DFT results

GaAs (gallium arsenide), complex formed by an arsenic vacancy and substitutional magnesium on the gallium site, charge +1, spin 1/2, about C3v symmetry, nucleus: Ga with 4 As at 2.45 to 2.46 Å, 7.8 Å from the atom with the most spin, mean of 6 alike by PBEsol on HSE06 geometries (remark: this charge is never the stable one; not fully relaxed; rough, as it's sensitive to the k-mesh; the isotropic part lacks core polarization) -> isotropic hyperfine parameter a(⁶⁹Ga) 15.2 MHz, b(⁶⁹Ga) (axial hf term, A∥ = a + 2b) 0.46 MHz